Computed values

MACE-MPA-0 (machine-learned potential) gives monoclinic ordered Cd0.5Zn0.5Se0.75Te0.25 (C2, no. 5) a formation energy of -0.62 eV/atom.

LDA gives trigonal ordered PbHg0.5Zn1.5O3 (P3m1, no. 156) a formation energy of -1.22 eV/atom.

optB86b-vdW predicts that hexagonal ordered Sc2Al0.5Ga0.5N (P-6m2, no. 187) has a formation energy of -1.30 eV/atom.

HSE06 gives tetragonal Zr2TiAu (P42/mmc, no. 131) (remark: doubtful: it includes the strain energy of another functional's geometry) a formation energy of -0.30 eV/atom.